Calculated properties

Within r2SCAN, orthorhombic CaMgPt [Pnma, #62] is found to have a total magnetic moment per atom of 0.00 μB/atom.